Formula, Space group, Case, Method, Remark, Result
orthorhombic Tb2TiO5, -, -, r²SCAN, -, vibrational free energy (50 K) 65 meV/atom; vibrational free energy (100 K) 63 meV/atom; vibrational free energy (200 K) 54 meV/atom; vibrational free energy (298 K) 37 meV/atom; vibrational free energy (600 K) -51 meV/atom; vibrational free energy (1000 K) -224 meV/atom
InTa2F11, Ibam, -, r²SCAN, has imaginary modes; without LO-TO splitting, highest zone-center phonon 700 cm-1
LiMnVF6, #102, -, r²SCAN+U, -, highest phonon frequency 612 cm-1; highest longitudinal phonon frequency at gamma 611 cm-1; mean phonon frequency 280 cm-1; Debye temperature of the mean phonon frequency 538 K; widest phonon gap 0 cm-1; zero point energy 52.2 meV/atom
YPt2Sn, #194, -, r²SCAN, -, plasma energy (a) 5.5 eV; plasma energy (c) 3.2 eV
KLaP2S6, P21/c, -, r²SCAN, -, rms displacement along one axis at 298 K (K) 0.160 Å; rms displacement along one axis at 298 K (La) 0.107 Å; rms displacement along one axis at 298 K (P) 0.104 Å; rms displacement along one axis at 298 K (S) 0.123 Å
KPrP4O12, P21, -, r²SCAN, -, static dielectric constant 6.4
SrSn3Se4, #6, -, HSE06+SOC, -, undoped conductivity over relaxation time (600 K) 0.0013 ×10¹⁸ per Ω m s; undoped conductivity over relaxation time (900 K) 0.037 ×10¹⁸ per Ω m s
BaAg2TiSe3S, P1, holes, HSE06+SOC, -, Seebeck coefficient at 600 K (doping 1e+18 per cm³) 479 μV/K; Seebeck coefficient at 600 K (doping 1e+19 per cm³) 284 μV/K; Seebeck coefficient at 600 K (doping 1e+20 per cm³) 116 μV/K